Simulation summary

| Compound | Space group | Case | Functional | Result |
|---|---|---|---|---|
| MgGdGe2 | I41/amd | - | PBE+U | mean atomic volume 21.8 A^3/atom |
| In4TeSe2S | P3m1 | -3.6% uniaxial strain along [1-100] | PBE+D3(BJ) | mean transverse normal strain 0.999 % |
| RbKAs2F12 | P-1 | - | vdW-DF-cx | calculated smallest direct gap 5.208 eV |
| NbTi2MoC4 | Cmm2 | - | DFT (LDA) | mean atomic volume 10.5 A^3/atom |
| GeBi3SbTe7 | P3m1 | - | rev-vdW-DF2 | length of lattice vector a 4.367 Å; c 23.90 Å; mass density 7.210 g cm⁻³; mean nearest-neighbor separation 3.071 Å; min. Bi–1NN distance 3.078 Å; longest center-to-vertex distance in the Bi coordination polyhedron 3.272 Å |
| YInGeSiO7 | P1 | biaxially strained by +2% in the (001) plane | DFT-PBE | elastic strain energy 5.717 meV per atom; average in-plane stress (σxx + σyy)/2 (tensile > 0) 3.570 GPa |
| VTaO4 | I41md | biaxially strained by -1% in the (001) plane | PET-OMat-S (machine-learned potential) | elastic strain energy 2.645 meV per atom; average in-plane stress (σxx + σyy)/2 (tensile > 0) -3.704 GPa |
| InGa2AlSb4 | P1 | ordering with P1 symmetry, 56% of pairs unlike | MACE-MPA-0 (machine-learned potential) | formation energy per atom -0.15 eV/atom |